{"compound": "Sc2TiSiO7", "space_group": "Cm", "system": "+1% uniaxial strain along [100], other dimensions held", "method": "DFT (PBEsol)", "average nearest-neighbor distance ⟨d_NN⟩ [Å]": 1.782, "minimum first-shell distance around Si [Å]": 1.635, "maximum distance from Si to its first-shell neighbors [Å]": 1.670}
{"compound": "Sc2SeTe2", "system": "freestanding sheet, +2% uniaxial strain in its plane, at right angles to a shortest lattice vector", "method": "DFT (PBE)", "average nearest-neighbor distance ⟨d_NN⟩ [Å]": 2.797, "vertical height h between the lowest and highest atoms [Å]": 6.650, "minimum first-shell distance around Se [Å]": 2.643, "maximum distance from Se to its first-shell neighbors [Å]": 2.657, "lateral strain ε_lat (in-plane) [%]": -0.450}
{"compound": "SnGeSe2", "space_group": "Pm, No. 6", "system": "+3.6% shear strain between [001] and [010]", "method": "DFT (PBEsol)", "average nearest-neighbor distance ⟨d_NN⟩ [Å]": 2.690, "minimum first-shell distance around Se [Å]": 2.617, "maximum distance from Se to its first-shell neighbors [Å]": 3.251}
{"compound": "PbSi3C4", "space_group": "Cm, No. 8", "system": "on the lattice of SnSi3C4", "method": "DFT (PBEsol)", "average nearest-neighbor distance ⟨d_NN⟩ [Å]": 1.907, "Pb-site bond length averaged over the 4 nearest neighbours [Å]": 2.141}
{"compound": "ScGa2Y3N6", "space_group": "C2/m, No. 12", "system": "on the lattice of ScGa2In3N6", "method": "r2SCAN meta-GGA", "average nearest-neighbor distance ⟨d_NN⟩ [Å]": 2.209, "Y-site bond length averaged over the 6 nearest neighbours [Å]": 2.316}
{"compound": "Sr2HfSnO6", "space_group": "P4/mmm", "system": "on the lattice of Sr2TiSnO6", "method": "DFT (PBE)", "average nearest-neighbor distance ⟨d_NN⟩ [Å]": 2.176, "Hf-site bond length averaged over the 6 nearest neighbours [Å]": 2.018}
{"compound": "Ti2Pd3", "space_group": "Cmcm, No. 63", "system": "+2.4% shear strain between [010] and [001]", "method": "DFT (PBEsol)", "average nearest-neighbor distance ⟨d_NN⟩ [Å]": 2.612, "minimum first-shell distance around Ti [Å]": 2.591, "maximum distance from Ti to its first-shell neighbors [Å]": 3.144}
{"compound": "SnO2", "system": "freestanding sheet", "method": "DFT (PBE)", "average nearest-neighbor distance ⟨d_NN⟩ [Å]": 2.115, "vertical height h between the lowest and highest atoms [Å]": 2.017, "cell parameter a [Å]": 3.219, "O-site bond length averaged over the 3 nearest neighbours [Å]": 2.115}